a-InGaO (In:Ga = 3:1), In atom (with a share of the trapped electrons; neighbours O at 2.16, 2.18, 2.25, 2.44 and 2.52 Å; nearest metal In at 3.24 Å; 2.05 Å from the defect) at an O vacancy (charge 0; the missing O was bonded to 4 In; nearest metals In at 1.8 Å, In at 2.0 Å, In at 2.4 Å, In at 2.6 Å and In at 3.3 Å)
functional: r²SCAN ΔSCF
remark: not checked against measurements; a learned potential made the glass; it may ionize in a larger cell
core-electron binding energy shift ΔCEBE of In 3d from the In mean in the defect-free film: -0.06 eV

a-InGaZnO (In:Ga:Zn = 10:1:1), In atom (with a share of the trapped electrons; neighbours O at 2.19, 2.19, 2.20 and 2.24 Å; nearest metal In at 3.01 Å; 2.76 Å from the defect) at interstitial H (charge -1; as a hydroxyl; nearest metals Ga at 2.7 Å, Zn at 2.7 Å, In at 2.8 Å, In at 3.0 Å and In at 3.2 Å)
functional: LAK ΔSCF on r²SCAN geometries
remark: not checked against measurements; a learned potential made the glass; it may ionize in a larger cell; metals trap two of the electrons, and in HSE06 such forms are almost never as stable as charge +1; includes a lasting rearrangement of the glass; without the cell's charged background, about 0.2 eV higher per unit of positive charge
core-electron binding energy shift ΔCEBE of In 3d from the In mean in the defect-free film: -0.32 eV

In₂O₃ in the amorphous phase, In atom (neighbours O at 2.13, 2.18, 2.22, 2.40 and 2.44 Å; H at 1.81 Å; nearest metal In at 3.05 Å; 1.81 Å from the defect) at interstitial H (charge -1; as H on metal; nearest metals In at 1.8 Å, In at 2.0 Å, In at 2.9 Å, In at 3.1 Å and In at 3.1 Å)
functional: r²SCAN ΔSCF
remark: not checked against measurements; a learned potential made the glass; usually not the lowest form at this charge; includes a lasting rearrangement of the glass; without the cell's charged background, about 0.2 eV higher per unit of positive charge
core-electron binding energy shift ΔCEBE of In 3d from the In mean in the defect-free film: 0.17 eV

a-InGaZnO (In:Ga:Zn = 1:1:2), In atom (with a share of the trapped electrons; neighbours O at 2.16, 2.18, 2.19 and 2.38 Å; nearest metal In at 2.86 Å; 2.07 Å from the defect) at an O vacancy with one H 3.1 Å away (charge -1; as H on metal; the missing O was bonded to 1 In, 1 Ga and 2 Zn; the metals nearest to the vacant site are In at 1.7 Å, In at 2.1 Å, Zn at 2.2 Å, Ga at 2.7 Å and Zn at 3.2 Å)
functional: LAK ΔSCF on r²SCAN geometries
remark: not checked against measurements; a learned potential made the glass; metals trap two of the electrons, and in HSE06 such forms are almost never as stable as charge +1; includes a lasting rearrangement of the glass; without the cell's charged background, about 0.2 eV higher per unit of positive charge
core-electron binding energy shift ΔCEBE of In 3d from the In mean in the defect-free film: -0.36 eV